Computed values

r2SCAN meta-GGA gives the (10-10) surface of Er2O2Se (P-3m1) (ending in half a plane of Se over ErO) a Se surface-atom displacement along the outward normal, referenced to the slab center of 0.22 Å. r2SCAN meta-GGA gives MnTiVSe2S2(010) surface (#8) (top layer MnTiVSe2S2, then MnTiVSe2S2) a Mn surface-atom displacement along the outward normal, referenced to the slab center of -0.29 Å, a Ti surface-atom displacement along the outward normal, referenced to the slab center of -0.49 Å and a V surface-atom displacement along the outward normal, referenced to the slab center of -0.55 Å. r²SCAN+U gives Mg2VO4(001) surface (#141) (top layer a half layer of Mg2O4, then V and Mg2O4) a Mg surface-atom displacement along the outward normal, referenced to the slab center of -0.63 Å and an O surface-atom displacement along the outward normal, referenced to the slab center of 0.11 Å. r2SCAN meta-GGA predicts that ordered TiGe0.25Si0.75(100) surface (#11) (top layer 2 Ti, then GeSi) has a Ti surface-atom displacement along the outward normal, referenced to the slab center of -0.19 Å.